crystal & system & method & remark & result \\
\hline
α-cristobalite SiO$_{2}$(101) surface with 4.9 single silanol groups per nm² & band of the bend of OH bonded to Si (mixed with the Si-O stretch of OH bonded to Si; motion of the slab's own bonds; the lower in wavenumber of 2 such; one mode per cell) at the reacting site before the step O-SiMe3* + WF6 → O-WF5* + SiMe3F (earlier: SiMe3(NMe2) binds at O-H and loses NMe2 as HNMe2), computational cell 1.6 nm² in area & PBEsol & such values missed their lab check in r2SCAN+rVV10 & harmonic frequency 873 cm-1 \\
hydroxylated monoclinic HfO2(-111), with 2.3 terminal OH and 2.3 bridging OH per nm² & N atom (in C4H12N2Zr; bonded to 2 C and Zr, and to Hf of the surface) of the adsorbed product of the step O-H* + O-Zr(NMe2)3* → (O)2Zr(NMe2)2* + HNMe2 (earlier: Zr(NMe2)4 binds at O-H and loses NMe2 as HNMe2), coverage 0.76 per nm² & r2SCAN ΔSCF on r2SCAN+rVV10 geometries & its lab check passed, but had no case like this; the product may have lower forms & binding energy E$_{b}$ of the nitrogen 1s level with respect to the vacuum level of the surface without adsorbates (calibrated to one measured line) 402.98 eV \\
reaction SiH$_{3}$N(CH$_{3}$)$_{2}$* → N(CH$_{3}$)$_{2}$* + SiH$_{3}$* on the Co/Si termination of CoSi(100) precovered by acac at 2.6 per nm² & 1.56 nm² cell, acac: acetylacetonate & harmonic transition-state theory on rev-vdW-DF2 & this method missed its lab check on clean surfaces' barriers; only an estimate, as no saddle converged; may be too fast, as any rise to the separated fragments isn't counted & log10 of the probability of reaction per impinging gas molecule at 300 °C, provided the layer does not block it -15.6 \\